Simulation summary

At the r²SCAN level, an Au substitutional on Ru (Au$_{\mathrm{Ru}}$) in Al$_3$NiRu$_2$ (Cmmm) (under +0.75% of biaxial strain in the (001) plane, 25% Au) shows a density of states N(E) averaged over approximately E$_F$ ± 0.4 eV of 0.327 states/eV per atom.

At the r2SCAN+rVV10 level, a neutral W vacancy (V$_{\mathrm{W}}$) in WTaS$_4$ (P$\bar{6}$m2) (24-atom cell) shows a density of states N(E) averaged over approximately E$_F$ ± 0.4 eV of 0.607 states/eV per atom.

According to GGA-PBE, the (010) facet of orthorhombic PtSi (5.4 Å film) has a density of states N(E) averaged over approximately E$_F$ ± 0.4 eV of 0.434 states/eV per atom.

At the GGA-PBE level, Ga$_2$NP (R3m) (remark: doubtful) shows a density of states N(E) averaged over approximately E$_F$ ± 0.4 eV of 0.064 states/eV per atom.

According to r²SCAN, Ta$_2$O$_3$Se (P3m1) has a density of states N(E) averaged over approximately E$_F$ ± 0.4 eV of 0.675 states/eV per atom.

At the GGA-PBEsol level, a Sb substitutional on Si (Sb$_{\mathrm{Si}}$) (next to 3 Ge and 1 Si) in Sn$_4$GeSi$_3$ (R3m) (under +1% of biaxial strain in the (0001) plane, 1 in 12) (remark: doubtful) shows a density of states N(E) averaged over approximately E$_F$ ± 0.4 eV of 0.228 states/eV per atom.

According to r²SCAN, Al$_{12}$Ni$_2$Rh$_6$RuIr$_3$ (Fmm2) has a density of states N(E) averaged over approximately E$_F$ ± 0.4 eV of 0.303 states/eV per atom and a ΔE$_{mix}$ vs. Pmmm Ru$_2$Rh$_3$NiAl$_6$ and Pmmm Ir$_2$Rh$_3$NiAl$_6$ of -9.778 meV/atom.

At the GGA-PBEsol level, B substituting for C (site 1 of 4) in Nb2CN (Pm) (25% B) shows a density of states N(E) averaged over approximately E$_F$ ± 0.4 eV of 0.366 states/eV per atom.